Simulation summary

## Ti2Si3C5 in P3m1
PET-OMat-S (machine-learned potential) results
G_H: 90.28 GPa
polycrystalline Young's modulus (Hill): 232.3 GPa
C11: 345.5 GPa
C12: 96.62 GPa
C13: 101.1 GPa
C33: 341.8 GPa

## GePb5C5Sn in Cm
MACE-MPA-0 (machine-learned potential) results
G_H: 34.48 GPa
polycrystalline Young's modulus (Hill): 89.84 GPa
Poisson's ratio (Voigt–Reuss–Hill average): 0.303
speed of sound (longitudinal, polycrystalline): 3.721 km/s
transverse sound velocity v_t of the polycrystalline aggregate: 1.979 km/s
elastic-constant Debye temperature T_D: 241.6 K

## ZnLu2S4 in Fd-3m
PET-OMAD-S (machine-learned potential) results
G_H: 25.42 GPa
polycrystalline Young's modulus (Hill): 68.44 GPa
C11: 101.8 GPa
C12: 60.49 GPa
C44: 29.18 GPa
Poisson's ratio (Voigt–Reuss–Hill average): 0.346

## InGaAl2Se6 in R3
MACE-MPA-0+D3(BJ) (machine-learned potential) results
G_H: 24.88 GPa
polycrystalline Young's modulus (Hill): 67.05 GPa
C11: 116.3 GPa
C12: 63.91 GPa
C13: 47.04 GPa
C33: 112.5 GPa